## ordered Mg$_{0.25}$Zn$_{0.75}$Se (space group No. 121)
r2SCAN meta-GGA results
theoretical density: 4.72 g cm⁻³
energy relative to the most stable decomposition products: 11 meV atom⁻¹
cohesive energy (E$_{coh}$): 3.02 eV per atom

## Cs$_4$(NH$_2$)$_2$S (space group No. 127)
r2SCAN+rVV10 results
theoretical density: 3.28 g cm⁻³
cohesive energy (E$_{coh}$): 2.82 eV per atom

## Ag2SnF6 (space group P-31m)
r2SCAN+rVV10 results
theoretical density: 5.52 g cm⁻³
energy relative to the most stable decomposition products: -36 meV atom⁻¹
cohesive energy (E$_{coh}$): 3.73 eV per atom

## Ta4GeC3 (space group R-3m)
r2SCAN meta-GGA results
theoretical density: 13.49 g cm⁻³
energy relative to the most stable decomposition products: 76 meV atom⁻¹
cohesive energy (E$_{coh}$): 7.87 eV per atom
electronic DOS g(E$_F$): 0.46 per eV per atom

## Y$_4$AlN$_3$ (space group No. 194)
r2SCAN+rVV10 results
theoretical density: 5.08 g cm⁻³
energy relative to the most stable decomposition products: 88 meV atom⁻¹
cohesive energy (E$_{coh}$): 6.01 eV per atom
electronic DOS g(E$_F$): 0.25 per eV per atom

## Sc$_2$Hf$_5$Ti$_2$N$_{10}$ (space group No. 63)
r2SCAN meta-GGA results
theoretical density: 9.56 g cm⁻³
energy relative to the most stable decomposition products: 33 meV atom⁻¹
cohesive energy (E$_{coh}$): 7.09 eV per atom
electronic DOS g(E$_F$): 0.27 per eV per atom

## Bi$_3$SnTa$_3$WO$_{16}$ (space group No. 5)
r2SCAN meta-GGA results
theoretical density: 8.64 g cm⁻³
energy relative to the most stable decomposition products: 12 meV atom⁻¹
cohesive energy (E$_{coh}$): 5.97 eV per atom

## ordered Mg$_{0.2}$Hg$_{0.8}$Se$_{0.1}$S$_{0.9}$ (space group No. 1)
r2SCAN+rVV10 results
theoretical density: 7.27 g cm⁻³
energy relative to the most stable decomposition products: 44 meV atom⁻¹
cohesive energy (E$_{coh}$): 2.49 eV per atom

## BeP$_2$ (space group No. 15)
r2SCAN+rVV10 results
theoretical density: 2.50 g cm⁻³
energy relative to the most stable decomposition products: -218 meV atom⁻¹
cohesive energy (E$_{coh}$): 4.06 eV per atom
experimental value: BeP2 (phase not stated): density = 2.49 g/cm³

## ZrVC2 (space group P63/mmc)
r2SCAN meta-GGA results
theoretical density: 6.34 g cm⁻³
energy relative to the most stable decomposition products: 172 meV atom⁻¹
cohesive energy (E$_{coh}$): 7.03 eV per atom
electronic DOS g(E$_F$): 0.33 per eV per atom

## Mg$_{16}$GeTe$_{18}$ (space group No. 143)
r2SCAN+rVV10 results
theoretical density: 3.89 g cm⁻³
energy relative to the most stable decomposition products: 26 meV atom⁻¹
cohesive energy (E$_{coh}$): 3.14 eV per atom

## LiSrYbAlSbSe$_2$ (space group No. 166)
r2SCAN meta-GGA results
theoretical density: 5.20 g cm⁻³
energy relative to the most stable decomposition products: 43 meV atom⁻¹
cohesive energy (E$_{coh}$): 3.85 eV per atom

## Al$_2$Te$_2$Se (space group No. 9)
r2SCAN+rVV10 results
theoretical density: 4.40 g cm⁻³
energy relative to the most stable decomposition products: 27 meV atom⁻¹
cohesive energy (E$_{coh}$): 3.69 eV per atom

## Sr4Ti3GeO12 (space group Im-3m)
r2SCAN meta-GGA results
theoretical density: 5.39 g cm⁻³
energy relative to the most stable decomposition products: 6 meV atom⁻¹
cohesive energy (E$_{coh}$): 6.17 eV per atom

## W$_2$O$_3$(BO$_3$)$_2$ (space group No. 155)
r2SCAN+D4 results
theoretical density: 5.65 g cm⁻³
energy relative to the most stable decomposition products: 83 meV atom⁻¹

## NdBO3 (space group Pnma)
r2SCAN meta-GGA results
theoretical density: 5.74 g cm⁻³
energy relative to the most stable decomposition products: -82 meV atom⁻¹